DFT results

DFT-HSE06 run on BaAuF5 (barium gold fluoride) (P-1) (remark: doubtful) finished: electron effective mass = 2.00 electron masses
DFT-r2SCAN run on CaMg2Hg3O6 (calcium magnesium mercury oxide) (C2/m) (remark: doubtful) finished: electron effective mass = 0.51 electron masses